DFT results

According to DFT (r2SCAN), rubidium silicide (RbSi) (P-43n) has a gap slope with pressure of 140 meV/GPa, a calculated gap slope with log volume of -2.18 eV, a calculated least direct gap slope with log volume of -2.18 eV and a hydrostatic bulk modulus of 15.6 GPa.
According to r2SCAN+U+rVV10, titanium dibromide (TiBr2) (P-3m1) has a gap slope with pressure of -77.6 meV/GPa, a calculated gap slope with log volume of 1.45 eV, a calculated least direct gap slope with log volume of 0.68 eV, a log moment slope with log volume of 0.08 and a hydrostatic bulk modulus of 18.7 GPa.
At the DFT (r2SCAN) level, HfLa2N5V (Cmc21) shows a gap slope with pressure of -16.2 meV/GPa, a calculated gap slope with log volume of 2.18 eV, a calculated least direct gap slope with log volume of 3.10 eV and a hydrostatic bulk modulus of 135 GPa.
According to DFT (r2SCAN), Ba2F6Zn (Cmce) has a gap slope with pressure of 50.5 meV/GPa, a calculated gap slope with log volume of -3.55 eV, a calculated least direct gap slope with log volume of -3.55 eV and a hydrostatic bulk modulus of 70.3 GPa.
At the DFT (r2SCAN) level, O8Sn3Ti (Immm) shows a gap slope with pressure of 20.1 meV/GPa, a calculated gap slope with log volume of -4.22 eV and a hydrostatic bulk modulus of 210 GPa.
According to DFT (r2SCAN), Ba2InO6Os (Fm-3m) has a gap slope with pressure of -6.3 meV/GPa, a calculated gap slope with log volume of 1.01 eV, a calculated least direct gap slope with log volume of 0.74 eV, a log moment slope with log volume of 0.12 and a hydrostatic bulk modulus of 161 GPa.
According to r2SCAN+rVV10, Au2Se2Sr (I41/amd) has a gap slope with pressure of -90.4 meV/GPa, a calculated gap slope with log volume of 3.40 eV, a calculated least direct gap slope with log volume of 1.26 eV and a hydrostatic bulk modulus of 37.6 GPa.
At the DFT (r2SCAN) level, Na2O11Si4Ti (I4/m) shows a gap slope with pressure of 49.1 meV/GPa, a calculated gap slope with log volume of -3.10 eV, a calculated least direct gap slope with log volume of -3.10 eV and a hydrostatic bulk modulus of 63.1 GPa.
At the r2SCAN+U level, AgCo2F8Ni (Cmmm) shows a gap slope with pressure of 7.3 meV/GPa, a calculated gap slope with log volume of -0.82 eV, a calculated least direct gap slope with log volume of -0.82 eV, a log moment slope with log volume of 0.04 and a hydrostatic bulk modulus of 113 GPa.
At the DFT (r2SCAN) level, alpha-NaFeO2-type HfN2Sr (R-3m) shows a gap slope with pressure of -10.6 meV/GPa, a calculated gap slope with log volume of 1.77 eV, a calculated least direct gap slope with log volume of 2.05 eV and a hydrostatic bulk modulus of 168 GPa.
At the r2SCAN+rVV10 level, AuPSe (Pca21) shows a gap slope with pressure of -165 meV/GPa, a calculated gap slope with log volume of 5.66 eV, a calculated least direct gap slope with log volume of 3.27 eV and a hydrostatic bulk modulus of 34.3 GPa.
According to r2SCAN+rVV10, barium thiosilicate (Ba2SiS4) (Ama2) has a gap slope with pressure of -7.0 meV/GPa, a calculated gap slope with log volume of 0.26 eV, a calculated least direct gap slope with log volume of 1.34 eV and a hydrostatic bulk modulus of 36.4 GPa.